Computed values

| Formula | Symmetry | System | measured | Functional | Result |
|---|---|---|---|---|---|
| Ni3HgC | Pm-3m | - | - | GGA-PBE | formation energy from the elements 0.09 eV atom⁻¹ |
| gamma-titanium monohydride | P4₂/mmc | (001) in-plane biaxial strain of +2.4%, no out-of-plane cell relaxation | - | GGA-PBEsol | mean density of states in a window of roughly ±0.2 eV centred on EF 0.599 states/eV per atom; average vF 2.395 10⁵ m/s; energy difference ΔE with respect to the unstrained lattice 9.272 meV/atom; mean in-plane stress (negative in compression) 6.310 GPa |
| monoclinic SiGe | C2/c | - | - | GGA-PBEsol | hole effective mass (harmonic mean over directions) 0.147 mₑ |
| hexagonal Dy₃MnAlS₇ | P6₃ | - | a = 9.61, c = 6.12 Å | GGA-PBE | lattice parameter a 9.500 angstrom; unit-cell parameter c 6.158 angstrom |